Simulation summary

[DFT (PBEsol)] Ca2Rh3Zn in R-3m, #166: density of states within about 0.4 eV of the Fermi energy = 0.880 states/eV per atom
[hybrid DFT (HSE06)] AgZn2Ga in R3m, #160, (11-20) surface, 5.8 Å thick: calculated electronic band gap = 0.0 eV